DFT results

Task: estimate the r2SCAN meta-GGA result for a neutral rhodium-site vacancy (v_{Rh}) in VRh (Cmmm) (Rh-rich chemical potentials).
Answer: formation enthalpy 3.07 eV

Task: estimate the r²SCAN with HSE06 band edges result for the copper interstitial (Cu_{i}) in Mo2O4(P2O7) (Pnma) (remark: further charges may be stable).
Answer: number of unpaired electrons in the +2 charge state 1, number of unpaired electrons in the +1 charge state 0.00 and number of unpaired electrons in the 0 charge state 1

Task: estimate the r²SCAN with HSE06 band edges result for chromium substituting for gallium (CrGa) in La2GaN3 (C2/c) (reservoirs: phases into which the host would decompose) (remark: further charges may be stable).
Answer: formation energy at the VBM for charge state +3 -4.07 eV, formation energy at the VBM for charge state +2 -2.65 eV, formation energy at the VBM for charge state +1 -1.10 eV, formation energy at the VBM for charge state 0 1.13 eV, formation energy at the VBM for charge state -1 3.51 eV and formation energy at the VBM for charge state -2 5.85 eV

Q: What does r2SCAN meta-GGA give for a neutral Al vacancy in YAlGeO5 (Pbam) (Al-rich)?
A: The defect formation energy (no ionic relaxation) is 14.00 eV and the ΔM_tot is 1 Bohr magnetons.

Task: estimate the r²SCAN with HSE06 band edges result for a cadmium-site vacancy (VCd) in AgCd2GaS4 (I-42m) (optimal growth conditions for forming the defect) (remark: further charges may be stable).
Answer: formation energy at the VBM for charge state +4 2.48 eV, formation energy at the VBM for charge state +3 1.84 eV, formation energy at the VBM for charge state +2 1.60 eV, formation energy at the VBM for charge state +1 2.38 eV, formation energy at the VBM for charge state 0 2.35 eV and formation energy at the VBM for charge state -1 2.76 eV

Q: What does HSE06 hybrid DFT give for the (001) facet of inverse trirutile Cr2WO6 (terminated by CrO2 over WO2, from the bulk band edges)?
A: The CBM depth below vacuum is 2.55 eV.

Q: What does r2SCAN meta-GGA give for the (001) facet of Ru2Al3 (I4/mmm) (terminated by Al over Ru)?
A: The directionally averaged tensile surface stress is 2.3 N/m.

Q: What does r2SCAN meta-GGA give for the (10-1) facet of CaBiO2F (P2_1/m) (terminated by O over CaBi, from the bulk band edges)?
A: The CBM depth below vacuum is 2.17 eV.

Task: estimate the r²SCAN with HSE06 band edges result for nitrogen substituting for oxygen (NO) in Sr2Zn2O2SeS (P3m1) (Wyckoff 1c, x = 2/3, y = 1/3, z = 0.43).
Answer: emission bandwidth at 300 K for hole capture by a center of charge -1 0.43 eV

Q: What does r2SCAN meta-GGA give for a random alloy of Hf0.5Cr0.5N (Fm-3m)?
A: The formation energy per atom is -1.30 eV/atom.

Q: What does r²SCAN+rVV10 with HSE06 band edges give for interstitial thallium (Tl_{i}) in TlDySe2 (R-3m)?
A: The no-phonon line energy for hole trapping by the defect in charge state 0 is 0.97 eV, the relaxation energy for hole capture in charge state 0 is 0.38 eV, the average vibrational quantum for hole capture by a center of charge 0 is 9 meV, the classical barrier for nonradiative hole capture in charge state 0 is 0.22 eV, the luminescence band maximum for radiative capture of a hole by the defect with charge 0 is 0.58 eV and the emission bandwidth at 300 K for hole capture by a center of charge 0 is 0.33 eV.

Task: estimate the HSE06 hybrid DFT result for the hafnium–zinc complex (HfAl–ZnAl) in α-Al2O3.
Answer: transition level ε(2+/+) measured from the VBM 0.21 eV, transition level ε(2+/+) measured down from the CBM 7.90 eV, transition level ε(+/0) measured from the VBM 0.39 eV, donor ionization energy (+/0) 7.71 eV, acceptor ionization energy (0/−) 7.33 eV and transition level ε(0/−) measured down from the CBM 0.78 eV

Task: estimate the r2SCAN meta-GGA result for the (111) facet of FeSi-type RuGe (terminated by Ge over 3 Ru).
Answer: workfunction 4.91 eV

Q: What does r²SCAN with HSE06 band edges give for nitrogen substituting for oxygen (NO) in SiP2O7 (P6_3/m) (Wyckoff 2c, x = 1/3, y = 2/3, z = 0.25)?
A: The acceptor ionization energy (0/−) is 2.55 eV and the transition level ε(0/−) measured down from the CBM is 5.64 eV.

Q: What does r²SCAN with HSE06 band edges give for a strontium antisite on the magnesium site (SrMg) in SrMgSi (Pnma) (optimal growth conditions for forming the defect)?
A: The formation energy at the VBM for charge state 0 is 0.62 eV.

Q: What does r2SCAN meta-GGA give for ordered In0.125Ga0.875As (F-43m)?
A: The closest Ga–As contact distance is 2.45 Å and the closest In–As contact distance is 2.57 Å.